Calculated properties

PBE gives Cr2Si (P-3m1) (-0.8% biaxial strain in the (11-20) plane) (remark: doubtful) a density of states within about 0.2 eV of the Fermi level of 0.776 states/eV per atom, a spin polarisation near the Fermi level of -30.16 %, a largest spin moment on one atom of 1.495 μB, an energy relative to the unstrained cell of 1.704 meV/atom and a mean in-plane stress, positive in tension of -2.546 GPa.
LAK predicts that monoclinic Ir4GeSi3 (Pm) has a density of states within about 0.2 eV of the Fermi level of 0.458 states/eV per atom.
r2SCAN+rVV10 gives monoclinic PtSSe (C2/m) (remark: doubtful: the result may owe much to the strain of another method's geometry) a density of states within about 0.2 eV of the Fermi level of 0.099 states/eV per atom.
r2SCAN gives C15 NaPt2 (Fd-3m) (remark: doubtful) a density of states within about 0.2 eV of the Fermi level of 0.366 states/eV per atom.
r2SCAN gives NbMoCN (P3m1) (+1% uniaxial strain along [0001]) a density of states within about 0.2 eV of the Fermi level of 0.307 states/eV per atom and a mean Fermi velocity of 3.539 10⁵ m/s.
PBEsol gives tetragonal TiNbO4 (I-4m2) (+1.12% shear strain between [100] and [001]) a density of states within about 0.2 eV of the Fermi level of 0.583 states/eV per atom, a spin polarisation near the Fermi level of 53.47 %, a largest spin moment on one atom of 0.295 μB, an energy relative to the unstrained cell of 0.106 meV/atom and a shear stress of 0.251 GPa.
r2SCAN gives cubic Zr3Al (Pm-3m) a density of states within about 0.2 eV of the Fermi level of 0.713 states/eV per atom and a mean Fermi velocity of 3.272 10⁵ m/s.
LDA (VWN) predicts that orthorhombic PdAuSn8 (C222) (+1.5% biaxial strain in the (001) plane) (remark: doubtful) has a density of states within about 0.2 eV of the Fermi level of 0.444 states/eV per atom.
PW91 predicts that monoclinic HfTiGeSi3 (C2) (+2.4% biaxial strain in the (001) plane, other dimensions held) has a density of states within about 0.2 eV of the Fermi level of 0.359 states/eV per atom.
PBE predicts that Ag (Im-3m) (remark: doubtful) has a density of states within about 0.2 eV of the Fermi level of 0.288 states/eV per atom.
optB88-vdW predicts that FeNiB2 (Pmn21) (+2.25% shear strain between [001] and [010]) (remark: doubtful) has a density of states within about 0.2 eV of the Fermi level of 0.346 states/eV per atom.
r2SCAN+D4 predicts that monoclinic BiSe (bismuth monoselenide) (P2_1/c) has a density of states within about 0.2 eV of the Fermi level of 0.359 states/eV per atom.
PBE gives NiCuAl4 (Cmmm) a density of states within about 0.2 eV of the Fermi level of 0.347 states/eV per atom.
PBE+D3 predicts that monoclinic SnGeS2Te2 (Pm) (at 1.5 GPa) has a density of states within about 0.2 eV of the Fermi level of 0.375 states/eV per atom.
LDA predicts that orthorhombic PbAu2ZrSe4 (Imm2) has a density of states within about 0.2 eV of the Fermi level of 0.259 states/eV per atom.
r2SCAN gives tetragonal CeNi2Ge2 (I4/mmm) (remark: doubtful) a density of states within about 0.2 eV of the Fermi level of 1.195 states/eV per atom.
r2SCAN+D3(BJ) predicts that hexagonal BiI (bismuth monoiodide) (P6_3/mmc) (remark: doubtful) has a density of states within about 0.2 eV of the Fermi level of 1.030 states/eV per atom.
revPBE gives tetragonal CoPtNi2Al4 (I4/mmm) (-0.5% biaxial strain in the (001) plane) a density of states within about 0.2 eV of the Fermi level of 0.476 states/eV per atom, a spin polarisation near the Fermi level of -21.21 % and a largest spin moment on one atom of 0.888 μB.
PBEsol gives hexagonal ZrCo3B2 (P6/mmm) a density of states within about 0.2 eV of the Fermi level of 0.548 states/eV per atom.
LAK predicts that trigonal MoNb2N3 (P-3m1) has a density of states within about 0.2 eV of the Fermi level of 0.527 states/eV per atom.
PBEsol gives hexagonal HfAuGa (P-6m2) a density of states within about 0.2 eV of the Fermi level of 0.503 states/eV per atom.
LDA+SOC predicts that HfTe2 (P-3m1) (-4.5% uniaxial strain along [1-100], other dimensions held) has a density of states within about 0.2 eV of the Fermi level of 0.355 states/eV per atom and a mean Fermi velocity of 5.330 10⁵ m/s.
PBE predicts that tetragonal Pb2CGe (P-4m2) (+2.25% shear strain between [001] and [100]) has a density of states within about 0.2 eV of the Fermi level of 0.337 states/eV per atom, an energy relative to the unstrained cell of 0.994 meV/atom and a shear stress of 0.539 GPa.
rSCAN predicts that hexagonal ZrWSn2S4 (P-6m2) (+0.75% biaxial strain in the (0001) plane) has a density of states within about 0.2 eV of the Fermi level of 0.316 states/eV per atom.
PBEsol predicts that ErAl2 (Fd-3m) (remark: doubtful) has a density of states within about 0.2 eV of the Fermi level of 2.134 states/eV per atom and a spin polarisation near the Fermi level of -74.48 %.
PBE predicts that Zr5TaC4 (P3m1) has a density of states within about 0.2 eV of the Fermi level of 0.533 states/eV per atom.
PBEsol predicts that PtCuCo (F-43m) has a density of states within about 0.2 eV of the Fermi level of 1.156 states/eV per atom, a mean Fermi velocity of 2.345 10⁵ m/s, a spin polarisation near the Fermi level of -73.20 % and a largest spin moment on one atom of 1.960 μB.
PBEsol gives Sr2AgCrO4 (P4/mmm) (remark: not the ground state) a density of states within about 0.2 eV of the Fermi level of 0.258 states/eV per atom, a spin polarisation near the Fermi level of 76.85 % and a largest spin moment on one atom of 3.296 μB.
PBEsol+D3(BJ) predicts that rhombohedral Li4Au2GePb (R3m) has a density of states within about 0.2 eV of the Fermi level of 0.257 states/eV per atom.
PBEsol gives monoclinic HfZr2MoC2N2 (Cm) (+0.75% biaxial strain in the (001) plane) a density of states within about 0.2 eV of the Fermi level of 0.526 states/eV per atom, an energy relative to the unstrained cell of 1.489 meV/atom and a mean in-plane stress, positive in tension of 2.742 GPa.
optB88-vdW predicts that orthorhombic TlGaSTe (Fmmm) has a density of states within about 0.2 eV of the Fermi level of 0.241 states/eV per atom.
r2SCAN gives V3Pb (P63/mmc) (+1% biaxial strain in the (0001) plane, other dimensions held) a density of states within about 0.2 eV of the Fermi level of 1.151 states/eV per atom, an energy relative to the unstrained cell of 2.500 meV/atom and a mean in-plane stress, positive in tension of 2.668 GPa.